Simulation summary

Calculations on FeGa (R3̄m, #166) with GAM yield a density of states within about 0.4 eV of the Fermi level of 0.566 states/eV per atom, a spin polarisation near the Fermi level of -62.81 % and a largest spin moment on one atom of 2.543 μB.

With r²SCAN, we obtain for Co₃Mn₂Ta (Cmmm, #65) a density of states within about 0.4 eV of the Fermi level of 0.345 states/eV per atom, a spin polarisation near the Fermi level of 66.28 %, a shear modulus (Hill average) of 108.2 GPa, a Young's modulus (Hill average) of 273.0 GPa, a largest spin moment on one atom of 3.558 μB and a Poisson's ratio (Hill average) of 0.262.

Calculations on a neutral aluminum monovacancy (next to 1 Al, 2 As and 4 Sb) in Al₂AsSb (Cm, #8) (32-atom cell) with rev-vdW-DF2 yield a density of states within about 0.4 eV of the Fermi level of 0.351 states/eV per atom.

With SCAN, we obtain for CN₂Zr₃ (P6̄m2, #187) a density of states within about 0.4 eV of the Fermi level of 0.251 states/eV per atom.